Computed values

1. Rb$_7$Na$_3$Er$_4$(IO$_3$)F$_{21}$ (R3m, #160): r2SCAN+rVV10 heat of formation -3.39 eV atom⁻¹
2. Cr2B3 (Cmcm): r2SCAN meta-GGA heat of formation -0.37 eV atom⁻¹
3. RbInSn$_3$Ge$_2$ (Pc, #7): r2SCAN meta-GGA heat of formation -0.09 eV atom⁻¹
4. Li$_5$Sc$_4$TaIr$_4$ZnSn$_5$ (I$\bar{4}$, #82): r2SCANh heat of formation -0.77 eV atom⁻¹
5. KYCu$_2$B$_2$S$_6$ (P$\bar{3}$, #147): HSE06 hybrid DFT heat of formation -0.98 eV atom⁻¹
6. In3SiS4 (I-43m): r2SCAN meta-GGA heat of formation -0.47 eV atom⁻¹
7. AuCd-type MoIr: r2SCAN meta-GGA heat of formation -0.34 eV atom⁻¹
8. Na2AuP (P63/mmc): HSE06 hybrid DFT heat of formation -0.39 eV atom⁻¹
9. Tb$_2$MnVO$_8$ (I$\bar{4}$m2, #119): r2SCAN meta-GGA heat of formation -2.99 eV atom⁻¹
10. β-PtO$_2$: r2SCAN+U heat of formation -0.72 eV atom⁻¹; vs experiment: PtO2 (phase not stated): formation enthalpy = -134 kJ/mol (298 K)
11. L21 Fe$_2$TaGa, non-spin-polarized: r2SCAN meta-GGA heat of formation -0.14 eV atom⁻¹
12. Sr$_4$YN$_3$ (R$\bar{3}$m, #166): r2SCAN meta-GGA heat of formation -0.95 eV atom⁻¹